Calculated properties

formula, symmetry, case, method, result
Mg3Zn3Al4N8, "C2, monoclinic", uniaxial strain ε = -1.5% along [010], r2SCAN meta-GGA, longest Mg–X distance (X = first-shell neighbor) 2.378 Å; strain averaged over the two transverse directions 0.649 %
MgZnSe2, "Cm, monoclinic", uniaxial strain ε = +1.2% along [001], DFT (PBEsol), longest Mg–X distance (X = first-shell neighbor) 2.595 Å; strain averaged over the two transverse directions -0.404 %
wurtz-stannite MgCu2SiSe4, -, uniaxial strain ε = -3% along [100], r2SCAN meta-GGA, longest Mg–X distance (X = first-shell neighbor) 2.582 Å; strain averaged over the two transverse directions 0.967 %
MgCd2SnO4, "Amm2, orthorhombic", -, r²SCAN+D3(BJ), longest Mg–X distance (X = first-shell neighbor) 2.038 Å
Mg3PAs, Cmme, -, DFT (PBEsol), longest Mg–X distance (X = first-shell neighbor) 2.678 Å
MgCoAu, "Amm2, orthorhombic", -, DFT (PBE), longest Mg–X distance (X = first-shell neighbor) 3.133 Å
forsterite (Mg2SiO4), Pnma, +1.5% uniaxial strain along [100], r2SCAN meta-GGA, longest Mg–X distance (X = first-shell neighbor) 2.206 Å; strain averaged over the two transverse directions -0.303 %
CaMgF4, "Cmc21, orthorhombic", at 8 GPa, DFT (PBE), longest Mg–X distance (X = first-shell neighbor) 2.015 Å; (V − V0)/V0 -9.422 %
MgZnW2O8, P2, +1% uniaxial strain along [001], DFT (PBEsol), longest Mg–X distance (X = first-shell neighbor) 2.132 Å; strain averaged over the two transverse directions -0.314 %
Mg3Cd3Zn2O8, "Pmm2, orthorhombic", -, r2SCAN meta-GGA, longest Mg–X distance (X = first-shell neighbor) 2.304 Å
MgZn5S6, "Cm, monoclinic", at 4 GPa, DFT (PBE), longest Mg–X distance (X = first-shell neighbor) 2.406 Å; (V − V0)/V0 -5.226 %
MgW, "Cmmm, orthorhombic", -1.5% biaxial strain parallel to (001), DFT (PBEsol), longest Mg–X distance (X = first-shell neighbor) 3.294 Å; εzz (z normal to the (001) plane) 0.648 %
MgCdZnO3, "Cm, monoclinic", +0.5% biaxial strain parallel to (001), r2SCAN meta-GGA, longest Mg–X distance (X = first-shell neighbor) 2.024 Å; εzz (z normal to the (001) plane) -0.597 %
karrooite (magnesium dititanate), "Cmcm, orthorhombic", +1% biaxial strain parallel to (001), DFT (PBE), longest Mg–X distance (X = first-shell neighbor) 2.219 Å; εzz (z normal to the (001) plane) -0.760 %
MgZn3O4, "Cm, monoclinic", uniaxial strain ε = +0.5% along [001], DFT (PBEsol), longest Mg–X distance (X = first-shell neighbor) 1.978 Å; strain averaged over the two transverse directions -0.183 %
Mg5Cd2O7, C2/m, -1% biaxial strain in the (001) plane, DFT (PBEsol), longest Mg–X distance (X = first-shell neighbor) 2.261 Å; εzz (z normal to the (001) plane) 0.736 %
MgMnOSe, Pm, +2% biaxial strain in the (010) plane, DFT (PBE), longest Mg–X distance (X = first-shell neighbor) 2.189 Å; εzz (z normal to the (010) plane) -1.139 %
MgCdHg3ZnTe6, "P1, triclinic", uniaxial strain ε = +3.6% along [010], r2SCAN meta-GGA, longest Mg–X distance (X = first-shell neighbor) 2.808 Å; strain averaged over the two transverse directions -1.138 %
MgZn2Te3, Cm, +2% uniaxial strain along [100], r2SCAN meta-GGA, longest Mg–X distance (X = first-shell neighbor) 2.809 Å; strain averaged over the two transverse directions -0.610 %
MgZn2O3, Cmc21, -1.5% biaxial strain in the (001) plane, DFT (PBE), longest Mg–X distance (X = first-shell neighbor) 1.988 Å; εzz (z normal to the (001) plane) 1.412 %
MgCdF4, Cmmm, -3% biaxial strain in the (010) plane, DFT (PBEsol), longest Mg–X distance (X = first-shell neighbor) 2.028 Å; εzz (z normal to the (010) plane) 1.323 %
MgPb2S2Se, "Imm2, orthorhombic", -3% biaxial strain parallel to (001), DFT (PBEsol), longest Mg–X distance (X = first-shell neighbor) 2.851 Å; εzz (z normal to the (001) plane) 2.273 %
MgMo4Al, "C2/m, monoclinic", -2.4% biaxial strain parallel to (001), r2SCAN meta-GGA, longest Mg–X distance (X = first-shell neighbor) 3.326 Å; εzz (z normal to the (001) plane) 2.286 %
Mg3FeSi2O8, "Pmc21, orthorhombic", -, r2SCAN meta-GGA, longest Mg–X distance (X = first-shell neighbor) 2.204 Å
Mg2Zn2STe3, "Pm, monoclinic", +0.8% biaxial strain parallel to (001), DFT (PBEsol), longest Mg–X distance (X = first-shell neighbor) 2.760 Å; εzz (z normal to the (001) plane) -0.542 %
MgZnF4, "Cmmm, orthorhombic", -1.5% biaxial strain parallel to (001), DFT-LDA, longest Mg–X distance (X = first-shell neighbor) 1.977 Å
magnesium metatitanate (MgTiO3), "C2/m, monoclinic", +2% biaxial strain parallel to (001), DFT (PBE), longest Mg–X distance (X = first-shell neighbor) 1.996 Å; εzz (z normal to the (001) plane) -1.889 %
Mg3CdZn4O8, "Pm, monoclinic", uniaxial strain ε = -1% along [001], DFT (PBEsol), longest Mg–X distance (X = first-shell neighbor) 1.999 Å; strain averaged over the two transverse directions 0.324 %
Mg2Zn3O5, "Imm2, orthorhombic", -0.5% biaxial strain parallel to (001), r2SCAN meta-GGA, longest Mg–X distance (X = first-shell neighbor) 1.968 Å; εzz (z normal to the (001) plane) 0.745 %
MgCdSn2Se4, "Cmmm, orthorhombic", uniaxial strain ε = +0.8% along [001], DFT (PBE), longest Mg–X distance (X = first-shell neighbor) 2.895 Å; strain averaged over the two transverse directions -0.255 %
MgPb, "Pmma, orthorhombic", -1.5% biaxial strain parallel to (001), DFT (PBEsol), longest Mg–X distance (X = first-shell neighbor) 3.805 Å; εzz (z normal to the (001) plane) 1.092 %
MgAl3, "Cmmm, orthorhombic", -1.5% biaxial strain parallel to (001), DFT (PBEsol), longest Mg–X distance (X = first-shell neighbor) 2.993 Å; εzz (z normal to the (001) plane) 1.274 %